Simulation summary

compound; case; method; R(H-N) in the transition-state geometry, bond broken [Å]; lower bound on ν‡ (imaginary mode, absolute value) [cm^-1]
bare Ag(111) surface; reaction NH3 → NH2* + H* (dissociative adsorption), cell cross-section 1.15 nm² parallel to the surface; r2SCAN+rVV10; 1.78; 1119